Calculated properties

PBEsol predicts that the (010) surface of Fe3Co (Cmmm) (4.0 Å film) has a work function of 3.85 eV.
HSEsol predicts that the (010) surface of Cs4PdNiSb4 (C2/m) (15.1 Å film) (remark: doubtful: the cells may differ in a second way, such as a distortion that only some of them made, so their differences needn't come from the stated change) has a calculated smallest direct gap of 1.205 eV.
AM05 predicts that the (110) surface plane of CoGe (cobalt monogermanide) (Pm-3m, no. 221) (film 12.2 angstroms in thickness) has a work function of 4.46 eV.
revPBE predicts that a (001)-oriented B1 zirconium nitride surface (film 6.9 angstroms in thickness) has a density of states within about 0.2 eV of the Fermi level of 0.314 states/eV per atom.
RPBE predicts that the V-Pt-Ni compound VPtNi (Imm2, no. 44) has a density of states within about 0.2 eV of the Fermi level of 0.836 states/eV per atom and a mean Fermi velocity of 3.478 10⁵ m/s.
PBE predicts that the (010) surface of TiVSi4 (P21/m) (3.6 Å film) has a surface energy of 1.58 J/m2.
PBEsol predicts that TaNb2N3 (P21/m) has a lattice constant a of 5.431 Å, a lattice constant b of 3.059 Å, a lattice constant c of 7.595 Å and a β of the conventional cell of 91.72 °.
PBEsol gives ordered Sc$_{0.75}$Al$_{0.125}$In$_{0.125}$N (Cm, no. 8) a density of 4.926 g/cm³, a mean distance to the nearest neighbour of 2.193 Å, a lattice constant a of 20.64 Å, a lattice constant b of 3.147 Å, a lattice constant c of 5.459 Å and a β of the conventional cell of 95.30 °.
LDA gives the (110) surface plane of yttrium scandium indium nitride (Y$_{2}$Sc$_{2}$InN$_{5}$) (I4/mmm, no. 139) (film 9.5 angstroms in thickness) an ionization energy of 3.84 eV.
r2SCAN predicts that a (110)-oriented zinc blende gallium nitride surface (F-43m, no. 216) (film 11.3 angstroms in thickness) has an electron affinity of 3.99 eV. Measurements on GaN (wurtzite, P63mc) find an electron affinity of 4.2 eV.
PBEsol predicts that yttrium copper telluride (YCuTe$_{2}$) (P3m1, no. 156) has a volume of 27.0 Å³/atom.
PBE gives WTi$_{3}$Si$_{3}$Ge (Pm, no. 6) a density of states within about 0.4 eV of the Fermi level of 0.591 states/eV per atom.